Ge(100)-(2×1), with one SH and one H on each dimer, and every SH on the same side of the row, recoil ejection of SH from the surface, whole SH group kicked along the outward surface normal, 1 S–Ge bond to the surface, group's S atom 0.23 Å below the topmost atom, 1.28 nm² cell, 0 K by r2SCAN molecular dynamics (remark: not checked against measurements) → residual outward E_trans of escaped SH (est., E_recoil = 3.325 eV) 0.10 eV, residual outward E_trans of escaped SH (est., E_recoil = 4.461 eV) 1.33 eV